compound  space group  case  theory  remark  result
orthorhombic perovskite LaGaO3  -  O_i  HSE06  further charges may be stable  (0/2-) level relative to the valence band maximum 3.13 eV; (0/2-) level's depth below the conduction band minimum 2.29 eV
Bi12NiO20  I23  -  r2SCAN  -  E_form -1.23 eV per atom
C4H8CaO10P2  P2/c, #13  -  r2SCAN+rVV10  -  E_form -1.41 eV per atom
Ti4C3O(010) surface  Cmmm, #65  outermost layer Ti2C2, subsurface Ti2CO and, on the other side, outermost layer Ti2CO, subsurface Ti2C2  r2SCAN  -  mean surface energy γ 1.64 J/m^2; mean surface stress (f_xx + f_yy)/2 (tension positive) 3.5 N/m